We ran r²SCAN+rVV10 on the etch step (*O)2SiF2 + FNO(g) → (*O)SiF3 + *ONO (FNO breaking the Si-O back bond) on a-SiO₂ with a surface fluorine concentration of 4.1 at./nm² (at the silicon atom that originally has 1.56 and 1.58 Å Si-F bonds and 1.60 and 1.61 Å Si-O bonds, losing the 1.61 Å bond, 1.45 nm² per cell) (remark: one patch of a glass that a learned potential made; one site of one small amorphous model; the surface is metastable, as it has a lower form; charges from the smooth valence density) and found that its total Bader charge of the atoms that came from the gas (with the products adsorbed) is -0.45 e.
We ran HSE06 on r²SCAN geometries on an O atom (of a hydroxyl; neighbours Zn at 1.99 Å (which has 4 O), Zn at 2.13 Å (4 O), In at 2.29 Å (6 O); H at 0.989 Å; 0.99 Å from the defect) at interstitial H (charge +1; as a hydroxyl; nearest metals Zn at 2.5 Å, Zn at 2.5 Å, In at 2.7 Å, In at 2.9 Å and Zn at 3.1 Å) in indium zinc oxide (amorphous, 1 In per 2 Zn) (remark: such values missed their lab check; a learned potential made the glass; includes a lasting rearrangement of the glass; the sign means little, as η is near 1) and found that its quadrupole coupling C_Q of ¹⁷O is -4.73 MHz and its field-gradient asymmetry η is 0.89.
We ran r²SCAN+rVV10 on HfCl4 adsorbed on a full inhibitor layer of butylphosphonic acid (bound by BuPO3H2 → PC4H10O3* + ½ H2; 5.9 per nm²), less one molecule per cell, on bare Mo(110) (1.54 nm² cell) (remark: the reference layer relaxed to a lower form) and found that its shortest distance from the molecule's Hf to an inhibitor's H is 3.14 Å, its height of the precursor's Hf above the undisturbed layer's top heavy atom is 2.6 Å and its net Bader charge of the adsorbed molecule is -0.10 e.
We ran RPBE on diffusion of the Sc self-interstitial along the Σ5 (310)[001] symmetric tilt grain boundary in L12 Al3Sc (remark: not checked against measurements; the defect's lowest form includes an antisite, and might come apart; a path might leave an antisite behind) and found that its migration barrier (along [001]) is 1.86 eV, its migration barrier (along [1-30]) is 2.88 eV, its migration barrier in the easiest direction minus the bulk's is 1.07 eV and its migration barrier in the easiest direction minus the bulk's, plus the segregation energy is -2.03 eV.